fluorinated monoclinic ZrO2(-111), with 18.0 F per nm², reaction Zr(SCH3)2* + 2 F* → Zr vacancy + ZrF2(SCH3)2(g) at a top Zr atom (originally bonded to 6 F; already out on the surface, 6.4 Å from its lattice site), in a rebuilt form of the surface, 1.33 nm² cell by rev-vdW-DF2//r2SCAN+rVV10 (remark: not checked against measurements; a state may be metastable; includes a rearrangement of the surface; the surface has many rebuilt forms, and lower ones may exist; the surface is metastable, as it has a lower form) -> energy cost of releasing the etch product from the surface into the gas phase 2.97 eV